{"formula": "Cr2W3", "sg": "P4/mmm", "xc": "r2SCAN", "colour parameter L*": 80, "redness (a*)": 0.00, "CIELAB yellow-blue coordinate b*": -1, "C* (CIELAB color)": 1}